Computed values

Ga<sub>4</sub>Al<sub>4</sub>TeSe<sub>7</sub> (No. 156), +2% uniaxial strain along [11-20]
functional: HSE06+D3(BJ)
V/N: 24.6 Å3/atom

In<sub>3</sub>AlP<sub>2</sub>As<sub>2</sub> (No. 156), -3% uniaxial strain along [1-100]
functional: LDA
V/N: 24.6 Å3/atom

CuAu-ordered GaAs<sub>0.5</sub>P<sub>0.5</sub>
functional: r2SCAN
V/N: 21.5 Å3/atom

ordered ZnSe<sub>0.4</sub>Te<sub>0.6</sub> (No. 119)
functional: PET-OMAD-S (machine-learned potential)
V/N: 25.7 Å3/atom

Pd<sub>3</sub>Zn (No. 221)
functional: mBEEF
V/N: 14.4 Å3/atom

Ag<sub>8</sub>InSn<sub>3</sub> (No. 44)
functional: SevenNet-0 (machine-learned potential)
V/N: 20.3 Å3/atom

AlNbO4 (F-43m)
functional: MS2
V/N: 23.6 Å3/atom

francium bismuth nitride (FrBiN2) (Fd-3m)
functional: r2SCAN
V/N: 27.3 Å3/atom